First-principles data

| formula | symmetry | system | functional | remark | result |
|---|---|---|---|---|---|
| H-terminated Si(110) (apart from the reaction site) | - | gain peak (mostly the Si-H stretch of SiH3 bonded to Ge) in the infrared difference spectrum (after less before, reacting groups only, field normal to the surface, 20 cm-1 line width) of the step SiH4(g) → SiH3* + H* (at two bonded surface atoms (bare Ge and bare Ge)), 1.3 nm² cell | r2SCAN+rVV10 | the product may have lower forms | harmonic wavenumber 2197 cm-1 |
| S at the symmetric (10-12)[1-210] tilt GB in Ru (hcp) | - | substituting for Ru, 2.92 solute atoms per nm² | r²SCAN | - | shortest S-Ru distance 2.35 Å; Bader charge of the S solute -0.56 e; expansion normal to the boundary, relative to the clean one -0.08 Å |
| iridium | No. 225 | cobalt substitutional (CoIr) | GGA-PBEsol | - | local magnetic moment of the Co defect atom along the cell's 1.21 μB |
| wurtzite AlN | P63mc | Sc on Al's site, charge 0 | r²SCAN | - | Bader charge of N (mean over 3 atoms 2.0 Å from the defect's centre) -2.25 e; Bader charge of N (one atom 2.1 Å from the defect's centre) -2.26 e; Bader charge of N (one atom 3.0 Å from the defect's centre) -2.40 e; Bader charge of Al (mean over 6 atoms 3.1 Å from the defect's centre) 2.40 e; Bader charge of Al (mean over 4 atoms 3.2 Å from the defect's centre) 2.40 e; Bader charge of N (mean over 2 atoms 3.6 Å from the defect's centre) -2.40 e |